r2SCAN+rVV10 predicts that a surface Co atom (bonded to H and 9 Co; level with the adsorbate-free surface's top heavy atom; one of 2 alike) beside reacted SiHMe3 (split into C3H9Si (on Co) and H (on Co)) on Co(0001) (clean surface) (areal coverage of 1.19 per square nanometer) (remark: other products may be lower) has a bond length d(Co-H) of 1.73 angstrom, a minimum bond distance r_min(Co–Co) of 2.40 angstrom and an upper end of the Co–Co bond-length range of 2.50 angstrom.
r2SCAN+rVV10 predicts that a surface Co atom (bonded to H and 7 Si; 0.5 Å below the adsorbate-free surface's top heavy atom) beside reacted SiH3(NMe2) (split into C2H8NSi (on Co and Si) and H (on Co and Si)) on pristine CoSi2(111) terminated by a complete Si–Co–Si triple layer (areal coverage of 0.91 per square nanometer) (remark: other products may be lower) has a bond length d(Co-H) of 1.60 angstrom, a minimum bond distance r_min(Co–Si) of 2.24 angstrom and a d_max(Co–Si) of 2.38 angstrom.